Computed values

Q: What does r2SCAN+U+rVV10 give for the (211) surface of MnIn2I4 (I-42m)?
A: The surface energy is 0.12 J/m2.

Q: What does r2SCAN give for a (111)-oriented surface of beta-ZrSi (remark: on (111), nearest to Zr)?
A: The energy of NH3's fragments side by side in r2SCAN is -1.03 eV.

Q: What does r2SCAN give for Ta₁₆Al₇FeO₄₈ (Cmmm, no. 65)?
A: The largest atomic moment is 3.31 μB, the magnetisation is 0.01 T and the lead of parallel spins over the best other order is -33 meV per magnetic atom.

Q: What does evGW0 give for Rh₂HgS₄ (Fd3̄m, no. 227)?
A: The computed band gap is 1.37 eV.

Task: estimate the r2SCAN result for Th₅N₄H₈ (P1̄, no. 2).
Answer: net magnetic moment 0.00 μB/atom

Task: estimate the r2SCAN result for Nd₂Si₃O₉ (P6₃/mcm, no. 193) (remark: 4f moments left out).
Answer: net magnetic moment 0.00 μB/atom

Q: What does r2SCAN give for a (111)-oriented surface of In₃La (Pm3̄m, no. 221)?
A: The surface energy is 0.74 J/m2.

Task: estimate the r2SCAN result for Al2TiO5 (Amm2).
Answer: formation energy -3.28 eV/atom
Experiment gives Al2TiO5 (Cmcm) a formation enthalpy of -629.9 kcal/mol (298 K).

Q: What does r2SCAN give for Ti₃HfN₄ (I4/mmm, no. 139)?
A: The bulk modulus is 286 GPa.

Task: estimate the r2SCAN result for Cs₃VO₅ (Cm, no. 8).
Answer: shear modulus 10 GPa and Young's modulus 27 GPa

Q: What does r2SCAN+U give for Sr2Fe2O5 (Ima2)?
A: The density is 4.98 g/cm³.

Task: estimate the r2SCAN result for Pt₈Ho (I4/mmm, no. 139).
Answer: volume 16.0 Å³/atom

Task: estimate the rev-vdW-DF2 result for r-BS.
Answer: volume 13.7 Å³/atom

Task: estimate the the study of a defect (r2SCAN+rVV10, against HSE06's band edges) result for interstitial H in CuP2 (P21/c).
Answer: defect's formation energy in mid-gap, under the growth that favours it 2.06 eV

Q: What does HSEsol give for Mg13Zn13In2Te14Se14 (R3)?
A: The formation energy is -0.91 eV/atom.

Q: What does r2SCAN give for Ta₄Zr₄N₁₁ (C2/m, no. 12)?
A: The formation energy is -1.52 eV/atom.

Q: What does r2SCAN give for the (01-12) surface of Y2ZrN3 (P-3m1)?
A: The surface energy is 1.27 J/m2.

Q: What does r2SCAN+rVV10 give for a Hᵢ center in YTbSb₂ (P4/mmm, no. 123) (remark: in a cell of 8 atoms)?
A: The binding energy of one added H atom is -1.02 eV and the volume that one added H atom takes up is -0.1 Å³.

Q: What does r2SCAN give for Cs2Ba4Hf3Ta2O16 (I4/mmm)?
A: The density is 7.83 g/cm³, the energy above competing phases is 7 meV/atom and the cohesive energy is 6.67 eV/atom.

Task: estimate the HSE06, as a correction to r2SCAN+rVV10 result for a (001)-oriented surface of NbBi₆O₈Cl₇ (P2₁/m, no. 11).
Answer: ionisation energy by HSE06 7.98 eV and electron affinity by HSE06 5.42 eV

Q: What does r2SCAN give for a (011̄1)-oriented surface of WTi₂ (P3̄m1, no. 164)?
A: The surface energy is 2.25 J/m2.

Task: estimate the r2SCAN result for AlNa₃O₃ (C2/m, no. 12).
Answer: bulk modulus 59 GPa

Task: estimate the the study of adsorption in HSE06 (starting from r2SCAN's structures) result for a (001)-oriented surface of TaHf₂C₃ (Immm, no. 71).
Answer: adsorption energy of H by HSE06 -0.13 eV

Q: What does HSE06 give for Ga₂Ni₃Mg₄O₁₀ (C2, no. 5)?
A: The formation energy is -2.13 eV/atom.